Computed values

r2SCAN+rVV10 gives the (321) face of AlTa3 (Pm-3n) a surface formation energy of 2.7 J/m^2. DFT-r2SCAN gives the (211) face of Co24Pt5 (I-43m) a surface formation energy of 2.4 J/m^2. DFT-r2SCAN gives AlGePt (F-43m) an elastic shear modulus of 31 GPa and a Young's modulus E of 87 GPa. r2SCAN+rVV10 gives BiTh3Te2 (P4/mmm) a cell volume per atom of 29 Å^3/atom. r2SCAN+rVV10, against HSE06's band edges predicts that Sb on Se's site in RbErZnSe3 (Cmcm) (remark: 4f levels left out) has an acceptor ionisation energy (EA − EV) of 1.07 eV and a distance of the deepest charge transition level from the closer band edge of 1.07 eV. DFT-r2SCAN predicts that the (001) face of GaPtZr4 (I422) has a surface formation energy of 1.8 J/m^2. DFT-r2SCAN gives CrSi16Ti15 (Cm) a calculated density of 4.31 g/cm3, a formation energy ΔEcp relative to the most competing phases of 26 meV per atom, a cohesive energy of 5.38 eV per atom and a DOS at the Fermi level of 0.35 per eV per atom. r2SCAN+rVV10 gives the (1-10) surface of Al11O15N (P1) (remark: may be polar) a surface formation energy of 1.8 J/m^2.